Computed values

LiSc4Ir2 (R-3m) by DFT-LDA -> cell volume per atom 17.9 A^3/atom
trigonal Ba2Al3FeO8 (P3, #143) by HSE -> cell volume per atom 15.3 A^3/atom